DFT results

Task: estimate the r²SCAN result for an O atom (bonded to 1 In and 2 Zn; 1.84 Å from the defect) at interstitial H (charge +1; as a hydroxyl; nearest metals Zn at 2.5 Å, Ga at 2.6 Å, Zn at 2.6 Å, In at 2.6 Å and In at 2.8 Å) in low-density a-InGaZnO₄ (ρ = 4.75 g/cm³) (remark: not checked against measurements; a learned potential made the glass; without the cell's charged background, about 0.2 eV higher per unit of positive charge; with the core hole its sign may differ).
Answer: initial-state O 1s core-level binding energy shift relative to the O average in the defect-free film 0.36 eV and initial-state O 1s core-level binding energy shift relative to the same atom in the defect-free structure 0.54 eV

Q: What does transition-state theory on optB88-vdW//r²SCAN+rVV10 give for the reaction OH* + APTES → C9H22NO3Si* + H2O (APTES = (3-aminopropyl)triethoxysilane) on methylated amorphous SiO2 (a model of SiOCH), with 2.8 Si-CH3 and 1.4 OH per nm² (1.45 nm² cell, gas at 10 Pa) (remark: r2SCAN+rVV10 missed its lab check on sticking probabilities; one patch of a glass that a learned potential made; the slab may have a lower form; with estimated vibrations)?
A: The base-10 logarithm of the per-site net rate in s⁻¹ at 150 °C, assuming no competing reactions is -7.6, the base-10 logarithm of the per-site net rate in s⁻¹ at 250 °C, assuming no competing reactions is -6.0, the base-10 logarithm of the per-site net rate in s⁻¹ at 350 °C, assuming no competing reactions is -6.0 and the base-10 logarithm of the per-site net rate in s⁻¹ at 450 °C, assuming no competing reactions is -5.9.